First-principles data

When the reaction O-[C3H9Si]* + Hf(NMe2)4 → O-Hf(NMe2)3* + [C3H9Si]NMe2 (Hf(NMe2)4 = tetrakis(dimethylamido)hafnium) at a full inhibitor layer of (dimethylamino)trimethylsilane (bound by SiMe3(NMe2) + H* → SiC3H9* + C2H7N; 2.7 per nm²), less one molecule per cell, on amorphous MoO3 with 4.1 OH/nm² (model of the native oxide on Mo) (surface cell area 1.46 nm²) is calculated with r2SCAN+rVV10 (remark: not checked against measurements; may be too low, as electrons probably enter the slab's coarsely sampled conduction band; one patch of a glass that a learned potential made), the reaction energy from the separated reactants to the adsorbed products is -0.42 eV. We ran r2SCAN on r2SCAN+rVV10 geometries on 2H-stacked MoSe2 (P63/mmc) in which tantalum substitutes for 2% of the molybdenum atoms (impurity density 3.2×10²⁰ cm⁻³) (layered crystal in bulk form, neutral dopant superlattice, r2SCAN+rVV10 cell parameters of the undoped host, SOC excluded) (remark: the same calculation in HSE06 missed its lab check) and found that its optical effective mass m*_opt (undoped host, rigid bands, same hole concentration) is 0.960 m_e and its rigid-band unscreened plasma energy of the pristine host at equal hole density is 0.681 eV. When CH3C adsorbed on Ir(111) (supercell area of 1.03 nm²) is calculated with r2SCAN+rVV10//rev-vdW-DF2, the adlayer formation energy per adsorbate at 1.0/nm², with gaseous CH4 and H2 as reference states is 0.71 eV, the adlayer formation energy per adsorbate at 2.9/nm², with gaseous CH4 and H2 as reference states is 0.78 eV, the adlayer formation energy per adsorbate at 3.9/nm², with gaseous CH4 and H2 as reference states is 0.83 eV, the adlayer formation energy per adsorbate at 4.8/nm², with gaseous CH4 and H2 as reference states is 0.88 eV, the adlayer formation energy per adsorbate at 5.8/nm², with gaseous CH4 and H2 as reference states is 0.92 eV and the adlayer formation energy per adsorbate at 6.8/nm², with gaseous CH4 and H2 as reference states is 0.97 eV. We ran harmonic transition-state theory on optB88-vdW//rev-vdW-DF2 on the conversion of adsorbed CoCl2 and adsorbed boron into adsorbed CoCl and adsorbed BCl on Co(0001) (remark: the same calculation in rev-vdW-DF2 missed its lab check on barriers; the saddle is only one stage's, and another may be higher; a lower path, on which other bonds change too, may exist; DFT didn't follow the whole path) and found that its log10 of the forward rate constant in site⁻¹ s⁻¹ at 200 °C and unit coverages is 8.0, its log10 of the forward rate constant in site⁻¹ s⁻¹ at 300 °C and unit coverages is 8.8, its log10 of the forward rate constant in site⁻¹ s⁻¹ at 400 °C and unit coverages is 9.4 and its lg(k_rev/s⁻¹) at 300 °C, site-normalised, unit coverages is 6.2. When thermal atomic layer deposition of Mo on Mo(110) using Mo((CH3)3CN)2Cl2 followed by H2O (doses: 10 Pa for 2 s then 100 Pa for 10 s, with 5 s purges) is calculated with a mean-field microkinetic model on optB88-vdW//rev-vdW-DF2 (worse than guessing on published processes) (remark: this model missed its lab check; the model has no sink for the precursor's carbon, so any that stays limits growth; saturation is unsure, as dense layers rebuild the surface; no growth of Mo, with solid C favoured; that may be false, as this functional puts deposition too far uphill; not yet steady), the net Mo GPC at 300 °C is 0.00 atoms/nm². We ran r2SCAN ΔSCF on r2SCAN+rVV10 geometries on a Cl atom (in Cl2Ge; bonded to Ge, and to Si of the surface) of reacted GeCl4 (split into Cl3Ge (on Ni and Si) and Cl (on Si)) on bare NiSi (010) substrate (Pnma axes, b < a, c) (surface coverage 0.89 nm⁻²) (remark: not checked against measurements; the thin slab distorts; the surface is metastable, as it has a lower form; other products may be lower) and found that its Cl 2p3/2 binding energy shift relative to Cl bonded to Ge in gas-phase GeCl4 (work function of the adsorbate-free surface added) is -2.66 eV, its Cl 2p3/2 XPS shift due to initial-state effects, relative to Ge-bound Cl in GeCl4 vapor, after adding the work function of the surface without adsorbate is 0.15 eV and its final-state term of ΔBE(Cl 2p3/2) vs. Cl bonded to Ge in gas-phase GeCl4, after adding the work function Φ of the adsorbate-free surface is -2.81 eV. We ran B3LYP-D4/C-PCM with 12 explicit outer waters on [WO2(C6H6O7)(OH)]- (solvent: water) (octahedral, singlet, ligand bound by 1 alcohol O and 2 carboxyl O, protonated at carboxyl O ×2; ligand, in any protonation state: citrate) and found that its mean bond length from W to the ligand's alcohol O is 1.956 Å, its mean W–O_carboxyl distance is 2.270 Å, its d_avg(W=O) is 1.757 Å, its average W–OH bond length is 1.896 Å, its number of H-bonds donated to outer-shell waters is 3 and its no. of H-bonds accepted from outer H₂O is 8. We ran HSE06 ΔSCF on r2SCAN+rVV10 geometries on a C atom (in C4H8O; bonded to 3 H and C) of reacted butanal (turned into C5H11O (with CH3 from the slab, on Si)) on α-cristobalite SiO2 (101) with a trimethylsiloxy grafting density of 2.4 nm⁻² and a surface OH density of 2.4 nm⁻² (surface coverage 0.61 nm⁻²) (remark: not checked against measurements; one of several forms of this termination; other products may be lower) and found that its core-level C 1s binding-energy shift (relative to C bonded to 3 H and C in gaseous butanal) is -0.94 eV. We ran rev-vdW-DF2 on the reaction Ni(CH2CHCH2)* → Ni* + CH2CHCH2* on Ni-terminated δ-Ni2Si(100) (axes b < a < c) (remark: this method puts whole depositions too far uphill) and found that its reaction energy relative to isolated adsorbed species, without coadsorbate interactions is 0.02 eV. When interstitial F diffusion in monoclinic HfO2 (path: the lowest for long-range travel within one plane, charge -1) is calculated with DFT (r2SCAN) (remark: not checked against measurements), the migration energy is 1.50 eV, the migration volume (positive if pressure raises the barrier) is 12.3 Å³, the dE_m/dε for in-plane biaxial strain, (001) plane (ε > 0 in tension) is -119 meV/% and the change in migration barrier per unit tensile strain, uniaxial stress along [100] is -113 meV/%. We ran r2SCAN ΔSCF on r2SCAN+rVV10 geometries on an N atom (bonded to 2 H and N, and to Al of the surface) of intact adsorbed N2H4 on amorphous Al2O3 with 7.2 F per nm² (coverage 0.90 per nm²) (remark: not checked against measurements; one small patch, and a learned potential made the glass; the surface is metastable, as it has a lower form) and found that its N 1s core-level shift with respect to N bound to 2 H and another N in gaseous N2H4 is 2.37 eV, its N 1s BE shift due to initial-state effects (ref. N bound to 2 H and N in N2H4 vapour) is 3.52 eV and its core-hole screening contribution to the N 1s binding energy shift with respect to N bound to 2 H and another N in gaseous N2H4 is -1.15 eV. We ran r2SCAN-D4//PBE0-D3(BJ) on the gas-phase reaction W(NEt2)5 → WH(NEt2)4 + EtN=CHMe (remark: not checked against measurements) and found that its heat of reaction at 298 K (ΔH, negative if exothermic) is 86.3 kJ mol⁻¹. When the band of the torsion of CH3 bonded to Si (2 modes per cell) at the reacting site after the step C-H* + SiMe3(NMe2) → C-SiMe3* + HNMe2 on diamond(111) with 1 ML of H (one on each surface C atom) (0.9 nm² surface cell) is calculated with r2SCAN+rVV10 (remark: the product may have lower forms; less sure, as it couples to atoms that were held), the harmonic vibrational frequency (intensity-weighted average) is 340 1/cm and the harmonic frequency with H replaced by D is 250 1/cm. We ran LDA on r2SCAN+rVV10 geometries on Al in place of Hf paired with a vacancy of O at the 180° domain wall on (100) in polar orthorhombic (Pca21) Hf0.5Zr0.5O2 (with the tetragonal pattern reversed and the polar layers in register, cations ordered in planes that alternate along c, charge +1, defect at (0, 0, 0) and (-0.25, -0.25, 0.25) of the non-polar parent's cell, 3-fold O site, one defect per 51 Å² of wall) (remark: not checked against measurements; uncorrected for its images' field, which can attract the wall) and found that its abs(E_domain 1 − E_domain 2) of the defect is 0.014 eV. When the polar Pca2₁ phase of Hf0.5Zr0.5O2 with 6.25 cat.% Ge (epitaxial constraint: polar phase (001), biaxial strain -3%, orientation of lowest energy for this phase, 1 SQS, Hf15Zr15Ge2O64) is calculated with r2SCAN+rVV10, the effective coordination number around Ge is 5.7, the average bond length of Ge is 1.921 Å, the effective coordination number around Hf is 6.5, the average bond length of Hf is 2.114 Å, the effective coordination number around Zr is 6.5 and the average bond length of Zr is 2.133 Å. When Al(Me-amd) adsorbed on Al/Co-terminated CoAl(110) (Me-amd: N,N'-dimethylacetamidinate) is calculated with optB88-vdW//rev-vdW-DF2 (remark: the same calculation in rev-vdW-DF2 missed its lab check), the formation energy ΔEf with respect to solid aluminum and gaseous CH4, NH3 and H2 is 1.47 eV. We ran ωB97M-V//ωB97X-D3(BJ) on the gas-phase dissociation EtSH → CH3CHSH + H (parent molecule: ethanethiol) (remark: not checked against measurements) and found that its bond dissociation energy at 0 K is 3.95 eV. We ran PBEsol + Boltzmann transport with a constant mean free path on ScAg2 in I4/mmm (r2SCAN-relaxed structure) (remark: not checked against measurements) and found that its [ρ(B) − ρ(0)]/ρ(0) (orbital, B ⊥ J, mean of three axes, Bλ = 100 T nm) is 0.47 %, its [ρ(B) − ρ(0)]/ρ(0) (orbital, B ⊥ J, mean of three axes, Bλ = 1000 T nm) is 18 %, its orbital Δρ∥/ρ0 averaged over three axes at Bℓ = 100 T·nm is 0.24 % and its orbital Δρ∥/ρ0 averaged over three axes at Bℓ = 1000 T·nm is 11 %. When an O atom (bonded to 1 In and 3 Zn; 2.64 Å from the defect) (the lower in shift of 2 such) at an O vacancy holding one H (charge -1; as H on metal; the missing O was bonded to 2 In and 2 Zn; nearest metals Zn at 1.9 Å, Zn at 2.0 Å, In at 2.2 Å, In at 2.4 Å and Zn at 3.3 Å) in amorphous indium zinc oxide with an atomic In:Zn ratio of 1:2 is calculated with DFT (r2SCAN) (remark: not checked against measurements; a learned potential made the glass; it may ionize in a larger cell; metals trap two of the electrons, and in HSE06 such forms are almost never as stable as charge +1; without the cell's charged background, about 0.2 eV higher per unit of positive charge; with the core hole its sign may differ), the initial-state oxygen 1s core-electron binding energy minus its mean value in the film without defects is -0.16 eV and the initial-state O 1s core-level binding energy shift relative to the same atom in the defect-free structure is 0.12 eV. We ran LDA on r2SCAN geometries on slip by 1/2[1-10] on the (111) plane in BeTe in F-43m (on the shuffle plane) (remark: not checked against measurements) and found that its unstable stacking fault energy γ_usf with relaxation only normal to the slip plane is 1170 mJ/m². We ran r2SCAN on r2SCAN+rVV10 geometries on a Si atom (in Cl5Si2; bonded to 3 Cl and Si) of the adsorbed product of the step N-H* + Si2Cl6 → N-Si(SiCl3)Cl2* + HCl (SiCl3 = trichlorosilyl) on (0001) face of beta-Si3N4 bearing 6.0 NH2 and 6.0 NH species per square nanometre (surface coverage 0.67 nm⁻²) (remark: the product may have lower forms) and found that its ground-state q_Bader(Si) is 2.00 e, its Si Bader charge (core-hole state, incl. hole charge) is 1.35 e and its increase in the adsorbate's Bader electron population with the core hole (an overestimate of the charge transfer) is 0.14. When the reaction [C6H5N]H* + Hf(NMe2)4 → [C6H5N]Hf(NMe2)3* + HNMe2 (Hf(NMe2)4 = tetrakis(dimethylamido)hafnium) at a full inhibitor layer of aniline (bound by aniline + OH* → C6H6N* + H2O; 3.9 per nm²), less one molecule per cell, on amorphous Ta2O5 with 4.7 OH/nm² (cell footprint 1.27 nm², gas pressure set to 10 Pa) is calculated with transition-state theory on optB88-vdW//r2SCAN+rVV10 (remark: not checked against measurements; from a constrained structure, not a true saddle; one patch of a glass that a learned potential made; the slab has a lower form; the true top may be higher; with estimated vibrations), the common logarithm of the net per-site reaction rate in s⁻¹ at 150 °C, competition from other reactions ignored is -5.2, the common logarithm of the net per-site reaction rate in s⁻¹ at 250 °C, competition from other reactions ignored is -5.5 and the common logarithm of the net per-site reaction rate in s⁻¹ at 350 °C, competition from other reactions ignored is -5.7. We ran r2SCAN+rVV10 on the reaction Cl* + H* → HCl(g) (recombinative desorption) at neighbouring atoms of two dimers in one row (Si-Cl and Si-H) on otherwise clean Si0.75Ge0.25(001)-2×1 (2.41 nm² supercell) (remark: this method missed its lab check on barriers; no saddle was found; one random arrangement of the alloy) and found that its activation energy is 2.68 eV. When F on C's site next to P on C's site in 4H-SiC in P63mc (4H polytype, charge 0, on the C site with 4 Si at 1.89 Å, atom: P with 4 Si at 2.15 to 2.27 Å, part of the defect) is calculated with HSE06 ΔSCF on r2SCAN geometries (remark: such values missed their lab check, which had only other elements), the P 2p core-level binding energy shift relative to substitutional P on the Si site in charge state +1 is -3.80 eV. We ran harmonic transition-state theory on RPBE//rev-vdW-DF2 on the reaction RhCl* → Rh* + Cl* on Si-terminated MnP-type RhSi(011) (axes b < a < c) and found that its log10(kf/s⁻¹) at 200 °C is 10.0, its log10(kf/s⁻¹) at 300 °C is 10.4, its log10(kf/s⁻¹) at 400 °C is 10.7 and its lg(k_rev/s⁻¹) at 300 °C, site-normalised, unit coverages is 9.4. When the ligand transfer F* + Sn(acac)2 → acac* + SnF(acac), which hands acac to a top La atom (originally bonded to 9 F) on LaF3 (0001) surface (1.33 nm² supercell) is calculated with r2SCAN+rVV10 (remark: the saddle covers only a later part of the step), the O-La separation at the saddle point (bond formed in the reaction) is 2.49 Å, the Sn-F separation at the saddle point (bond formed in the reaction) is 2.10 Å, the Sn–O distance at the saddle point, shorter of two bonds broken by the reaction is 3.14 Å, the r‡(Sn-O), longer of two cleaved bonds is 4.91 Å, the F–La distance at the saddle point, shorter of two bonds broken by the reaction is 2.56 Å and the r‡(F-La), longer of two cleaved bonds is 2.61 Å. When the gas-phase dissociative electron attachment e⁻ + V(OH)4 → V(OH)3⁻ + OH is calculated with CCSD(T)//ωB97X-D3(BJ) (remark: not checked against measurements; some of this molecule's thresholds have a large triples correction), the reaction threshold energy from thermochemistry at 0 K is 3.18 eV. We ran LAK on r2SCAN geometries on an H atom (neighbours Zn at 1.56 Å (which has 3 O), In at 1.99 Å (3 O), In at 2.36 Å (5 O); nearest O at 2.53 and 2.54 Å) at an O vacancy holding one H (charge -1; as H on metal; the missing O was bonded to 3 In and 1 Zn; nearest metals In at 1.8 Å, In at 2.0 Å, Zn at 2.1 Å, In at 3.2 Å and In at 3.4 Å) in amorphous In-Zn oxide (In:Zn = 2:1) (remark: such values missed their lab check, which had only other elements; a learned potential made the glass; it may ionize in a larger cell; metals trap two of the electrons, and in HSE06 such forms are almost never as stable as charge +1; includes a lasting rearrangement of the glass) and found that its nuclear quadrupole coupling constant C_Q of ²H is 0.064 MHz and its EFG tensor asymmetry is 0.60. We ran transition-state theory on optB88-vdW//r2SCAN+rVV10 on the reaction [C4H7O]* + Mo(CO)6 → [C4H7O]Mo(CO)5* + CO at a full inhibitor layer of butanal (bound by butanal → C4H7O* + ½ H2; 4.0 per nm²) on W (110), bare (cell footprint 1.48 nm², gas pressure set to 10 Pa) (remark: not checked against measurements; from a constrained structure, not a true saddle; the separated products may be too high; with estimated vibrations) and found that its common logarithm of the net per-site reaction rate in s⁻¹ at 150 °C, competition from other reactions ignored is -19.7, its common logarithm of the net per-site reaction rate in s⁻¹ at 250 °C, competition from other reactions ignored is -16.4 and its common logarithm of the net per-site reaction rate in s⁻¹ at 350 °C, competition from other reactions ignored is -14.2. We ran harmonic transition-state theory on r2SCAN+rVV10//rev-vdW-DF2 on the reaction Rh(CH2CHCH2)2* → Rh(CH2CHCH2)* + CH2CHCH2* on Al/Rh-terminated RhAl(110) (remark: the same calculation in rev-vdW-DF2 missed its lab check on barriers) and found that its log10(kf/s⁻¹) at 200 °C is 5.6, its log10(kf/s⁻¹) at 300 °C is 7.1, its log10(kf/s⁻¹) at 400 °C is 8.2 and its lg(k_rev/s⁻¹) at 300 °C, site-normalised, unit coverages is 7.8. When a Zn atom (bonded to 4 O; 3.91 Å from the defect) at an O vacancy holding one H (charge -1; as H on metal; the missing O was bonded to 1 In, 1 Ga and 1 Zn; nearest metals Zn at 1.6 Å, Ga at 2.0 Å, In at 2.5 Å, Ga at 3.2 Å and Zn at 3.7 Å) in amorphous InGaZnO4 with a low mass density of 4.75 g cm⁻³ is calculated with DFT (r2SCAN) (remark: such values missed their lab check; a learned potential made the glass; metals trap two of the electrons, and in HSE06 such forms are almost never as stable as charge +1), the ⁶⁷Zn quadrupolar coupling constant C_Q is 21.0 MHz and the EFG tensor asymmetry is 0.35. When the elementary step H2O(ads) + Cl(ads) → HCl(ads) + OH(ads) on tetragonal MoSi2(112) with Si termination is calculated with optB88-vdW//rev-vdW-DF2 (remark: not checked against measurements), the reaction energy relative to isolated adsorbed species, without coadsorbate interactions is 0.28 eV.